When the etch step (*O)3Si(CH3) + H2O(g) → (*O)2Si(CH3)(OH) + *OH (H2O breaking the Si-O back bond) on SiO2 (amorphous, Si-CH3 coverage 4.1 nm⁻²) (at the Si that starts bonded to O at 1.61, O at 1.64, O at 1.66 and C at 1.84 Å, whose 1.66 Å bond breaks, 1.45 nm² cell) is calculated with HSE06-D3(BJ)//r²SCAN+rVV10 (remark: r2SCAN+rVV10 missed its lab check on barriers; may include the release of crowding strain; one patch of a glass that a learned potential made; one site of one small amorphous model), the E(TS) − E(adsorbed reactants) is 1.65 eV, the energy of the transition state with respect to the infinitely separated reactants is 1.25 eV and the E_a,rev is 2.31 eV.
We ran LAK on r²SCAN geometries on an O atom (bonded to 2 In and 1 Ga; to 2 In and 2 Ga without the defect; 2.08 Å from the defect) at interstitial H (charge -1; as a hydroxyl; nearest metals Ga at 2.5 Å, Ga at 2.7 Å, In at 2.7 Å, Zn at 2.7 Å and Ga at 2.8 Å) in amorphous InGaZnO4 (remark: such values missed their lab check; a learned potential made the glass; it may ionize in a larger cell; metals trap two of the electrons, and in HSE06 such forms are almost never as stable as charge +1; includes a lasting rearrangement of the glass) and found that its ¹⁷O quadrupolar coupling constant C_Q is -4.23 MHz.
When a free-standing (110) film of 6 cation layers cut from tetragonal (P42/nmc) HfO2 (indexed on a 3.6 × 3.6 × 5.2 Å cell, with 1 × (O added as a peroxide) on each face per 26 Å² cell) is calculated with LDA on r²SCAN+rVV10 geometries (remark: not checked against measurements; it may have no barrier to the lower form; the bare film was held to its symmetry; only metastable), the E_ads per O bound as peroxide (vs. bare film + O2, negative if favorable) is -0.572 eV.
When a Hf atom (bonded to 4 I, and to 2 Si of the surface) of intact adsorbed HfI4 on p(2×2) asymmetric-dimer reconstruction of clean Si(100) (coverage 0.85 per nm²) is calculated with r²SCAN on r²SCAN+rVV10 geometries, the Bader charge on Hf in the ground state is 1.78 e.